Computed values

## ScNb2Zn6 [P6/mmm]
TM results
density of states within about 0.2 eV of the Fermi level: 0.631 states/eV per atom

## Nb3Cu2 [I4/mmm]
HSE12s results
density of states within about 0.2 eV of the Fermi level: 0.451 states/eV per atom

## Hf3Bi2 [R-3m]
OFR2 results
density of states within about 0.2 eV of the Fermi level: 0.586 states/eV per atom

## SnSe [P63mc], in the GeSe lattice
optPBE-vdW results
density of states within about 0.2 eV of the Fermi level: 0.268 states/eV per atom

## AgAuIn2 [P-3m1], in the PdAuIn2 lattice
r2SCAN meta-GGA results
density of states within about 0.2 eV of the Fermi level: 0.381 states/eV per atom
mean Fermi velocity: 11.14 10⁵ m/s
Drude plasma energy (mean over directions): 8.262 eV
Drude plasma energy (in the basal plane): 8.613 eV
Drude plasma energy (along c): 7.510 eV
resistivity times mean free path, ρλ (mean over directions): 8.889 10⁻¹⁶ Ω m²

## Zr3N [P6322]
r2SCAN meta-GGA results
density of states within about 0.2 eV of the Fermi level: 0.525 states/eV per atom

## Zr2As2S [I4/mmm]
rSCAN results
density of states within about 0.2 eV of the Fermi level: 0.174 states/eV per atom

## Al5N2P2As [R3m], -2% [1-100] uniaxial strain
r²SCAN+rVV10 results
density of states within about 0.2 eV of the Fermi level: 0.035 states/eV per atom
energy relative to the unstrained cell: 2.767 meV/atom
uniaxial stress, positive in tension: -2.731 GPa